At the r2SCAN+rVV10//rev-vdW-DF2 level, the reaction CH2C(C)C(C)CH2* → 2 CH2CC* on Ru(10-15) (remark: the same calculation in rev-vdW-DF2 missed its lab check) shows an activation barrier from the adsorbed reactant of 0.98 eV.